First-principles data

DFT (r2SCAN) gives a neutral Mn antisite on the Ge site (MnGe) in YMnGeO5 (P-1) (32-atom cell, chemical potentials of the pure elements) an E_form of 0.6 eV.